{"compound": "barium calcium aluminum oxide (Ba3CaAl8O16)", "space_group": "P-31m", "method": "r²SCAN", "formation energy [eV per atom]": -3.32}
{"compound": "La5Cu3GaSi4BrF", "space_group": "R3m", "method": "r²SCAN+rVV10", "formation energy [eV per atom]": -1.19}
{"compound": "Cs2SnSeS2", "space_group": "C2/m", "method": "r²SCAN+rVV10", "formation energy [eV per atom]": -1.14}
{"compound": "GeNb2Mo2S8", "space_group": "Cmce", "method": "r²SCAN", "formation energy [eV per atom]": -1.01}
{"compound": "ZrC53", "space_group": "F-43m", "method": "r²SCAN", "formation energy [eV per atom]": 0.36}
{"compound": "potassium scandium sulfide (KScS2)", "space_group": "R-3m", "method": "r²SCAN", "formation energy [eV per atom]": -2.03}
{"compound": "Ti2SiSe2", "space_group": "P-3m1", "method": "r²SCAN", "formation energy [eV per atom]": -0.95}
{"compound": "GaHf2AsSeS", "space_group": "P-4m2", "method": "r²SCAN", "formation energy [eV per atom]": -1.19}